Simulation summary

[r²SCAN] La2PtTe (#166): cell volume per atom = 31.3 Å3/atom